First-principles data

Crystal  Symmetry  Case  Theory  Remark  Result
Na2TlPSe4  I-42m  -  TPSS  doubtful: it includes the strain energy of another functional's geometry  energy of formation -0.62 eV/atom
rhombohedral MgZn2In2O6  R3m  -  DFT (PBEsol)  -  calculated band gap 1.04 eV
rhombohedral Ga7P3As3Sb  R3m  -  DFT (PBEsol)  -  volume 22.3 Å³/atom
CsRbV2N4  F-43m  +1% uniaxial strain along [110]  DFT (LDA)  -  energy relative to the unstrained cell 0.624 meV/atom; uniaxial stress, positive in tension 1.161 GPa